formula & system & method & remark & result \\
\hline
gas-phase abstraction Si(CH3)3(N(CH3)2) + H → Si(CH3)3(N(CH2)(CH3)) + H2 & - & ωB97X-D3(BJ) & - & Δ‡S at 298 K and 1 bar (doublet PES, referenced to separated reactants) -94.7 J/(mol K); zero-point vibrational energy contribution to the enthalpy of activation from separated reactants along the doublet path -5.4 kJ/mol \\
a free-standing (101) film of 2 cation layers cut from tetragonal (P42/nmc) HfO2 & indexed on a 3.6 × 3.6 × 5.2 Å cell, with 4 H2O taken up on each face per 45 Å² cell & PBEsol on r2SCAN+rVV10 geometries & not checked against measurements & total energy of the corresponding bulk phase relative to the bulk m-phase (P21/c) 134.8 meV per cation \\